Simulation summary

alpha-FeMoO₄, Al_Fe center (site 1 of 2), substitution level 1/4 by HSE06 (remark: doubtful: the cell isn't fully relaxed) -> substitution energy -2.28 eV
K2AuP in Cmcm, Hg substituting for Au, 1 in 8 by MS1 (remark: doubtful: it includes the strain energy of another functional's geometry) -> substitution energy 1.21 eV